DFT results

With r²SCAN, we obtain for CoY₂Si₂ [C2/m, No. 12] a resistivity times mean free path along worst axis of 39.6 ×10⁻¹⁶ Ω m² and a spin polarisation of current of 61 %. Calculations on TaTeSe [P2₁/m, No. 11] with r2SCAN+rVV10 yield a resistivity times mean free path along worst axis of 48.2 ×10⁻¹⁶ Ω m².